DFT results

NHNH(a) → 2 NH(a) over Mo(111) / RPBE//rev-vdW-DF2 / energy barrier for the surface reaction from the adsorbed initial state 0.43 eV / transition-state energy relative to the gas-phase reactant -1.79 eV
ZnGaInO4 (No. 10), platinum-for-gallium substitution (Pt_Ga), no cation disorder, lowest-energy defect geometry at each charge / DD-r2SCAN (remark: not checked against measurements) / (+/0) level relative to the valence band maximum 1.73 eV / rate of change with pressure of ET − EV for the (+1/0) level -6 meV/GPa / d[EC − ε(+1/0)]/dP 29 meV/GPa
electron attachment to an isolated SnH(NH2)3 molecule with dissociation into neutral SnH(NH2)2 and the NH2⁻ anion / ωB97M-V//ωB97X-D3(BJ) (remark: not checked against measurements) / thermochemical reaction threshold ΔE(0 K) 2.49 eV
amorphous Ga2O3 (a-Ga2O3), Ga atom (bonded to 4 O; to 5 O without the defect; 2.26 Å from the defect) at an O vacancy (charge 0; the missing O was bonded to 4 Ga; nearest metals Ga at 1.5 Å, Ga at 1.8 Å, Ga at 2.3 Å, Ga at 2.3 Å and Ga at 3.4 Å) / HSE06 on r2SCAN geometries (remark: such values missed their lab check; a learned potential made the glass) / ⁷¹Ga quadrupole coupling constant (C_Q) 19.5 MHz
C (No. 227), shear displacement of 1/2[1-10] across the (111) slip plane, shuffle plane, 3% compression along the slip-plane normal, work done against that constant stress included / r2SCAN (remark: not checked against measurements) / unstable SFE with both in-plane and out-of-plane relaxation 10556 mJ/m² / normalized displacement at the GSFE curve maximum, with sideways relaxation also allowed 0.5
SiBr2 on Si-terminated Mo3Si(110) / optB88-vdW//rev-vdW-DF2 (remark: the same calculation in rev-vdW-DF2 missed its lab check on binding energies; some starts fell apart, so it may be short-lived) / G_ads (harmonic), 10 Pa, 200 °C -1.12 eV / G_ads (harmonic), 10 Pa, 300 °C -0.85 eV / G_ads (harmonic), 10 Pa, 400 °C -0.59 eV
a 4-atom Ir cluster on monolayer MoS2, unreacted with the surface / PBEsol (remark: the same calculation in r2SCAN+rVV10 missed its lab check) / energy of the heaped or upright form less the flat-lying form -0.83 eV
amorphous Si3N4, surface groups: 4.3 NH2/nm² + 4.3 NH/nm², reaction N-H* + PH2(tBu) → N-PH2* + isobutane (PH2(tBu) = (tert-butyl)phosphine), 1.16 nm² periodic slab model / ωB97M-V//r2SCAN+rVV10 (remark: not checked against measurements; its edge-sharing tetrahedra may be unusually reactive; one patch of a glass that a learned potential made; the slab has a lower form) / reaction energy with the products still adsorbed, referenced to the separated reactants -0.57 eV / reaction energy to the fully separated products, referenced to the separated reactants -0.19 eV / annealed-surface reaction energy, separated reactants to separated products -0.37 eV / by-product desorption energy 0.37 eV
Cl substituting for Al at the Σ5 (310)[001] symmetric tilt grain boundary in IrAl with the CsCl structure, one segregated atom for every 0.85 nm² of boundary / r2SCAN (remark: not checked against measurements) / ΔW_sep per solute atom (Rice-Wang), solute at the most stable site of either fracture surface, negative for embrittlement -2.94 eV / W_sep(segregated) − W_sep(clean), solute at the lowest-energy site on either fracture surface -0.55 J/m^2 / fracture-surface segregation energy, lowest over the sites of both surfaces, relative to substitutional solute in bulk IrAl (negative = attractive) -5.76 eV
amorphous TiO2 film surface with an areal OH density of 4.1/nm², reaction [C5H13O2Si]* + Ru(tmm)(CO)3 → [C5H13O2Si]Ru(tmm)(CO)2* + CO (Ru(tmm)(CO)3 = tricarbonyl(trimethylenemethane)ruthenium) at a full inhibitor layer of trimethoxy(propyl)silane (bound by Si(nPr)(OMe)3 + H* → SiC5H13O2* + CH4O; 2.0 per nm²), 1.46 nm² periodic slab model / rev-vdW-DF2//r2SCAN+rVV10 (remark: not checked against measurements; one patch of a glass that a learned potential made) / reaction energy with the products still adsorbed, referenced to the separated reactants 0.85 eV / reaction energy to the fully separated products, referenced to the separated reactants 1.03 eV
interstitial O near the interface of amorphous SiO2 on amorphous InGaZnO4 (model 2), 1.1 Å into the amorphous InGaZnO4 from interface 2, bonded to 2 In + 1 Zn at charge +2, bonded to 2 In + 1 Zn at charge -2 / HSE06 (remark: one site in one model; a metastable level; the glass itself may hold the carrier; the defect moves or rebonds away from this site; not converged with the cell's size; this method missed its lab check) / 0/-1 trap level above the valence band edge of amorphous InGaZnO4 2.26 eV / E_CBM(a-InGaZnO4) − ε(0/-1) 0.36 eV / 0/-1 trap level above the valence band edge of amorphous SiO2 3.00 eV / E_CBM(a-SiO2) − ε(0/-1) 4.47 eV
Sn(NMe2)4 adsorbed on bare RuAl(110), intact molecule, surface coverage 1.00 nm^-2 / r2SCAN+rVV10 (remark: partly dissociated, with a bond stretched by over 18%; at best metastable, as a reacted form is lower in r2SCAN+rVV10) / maximum adsorption-induced C–H bond length change 0.066 angstrom / maximum adsorption-induced C–N bond length change -0.015 angstrom